Calculated properties

ZrNbCN in P4/mmm, P4/mmm order with 33% unlike pairs
functional: PBEsol
electronic DOS in a window of about ±0.4 eV centered on the Fermi energy: 0.380 states/eV per atom

Nb3Si3C5 in Cm
functional: PBE
electronic DOS in a window of about ±0.4 eV centered on the Fermi energy: 0.192 states/eV per atom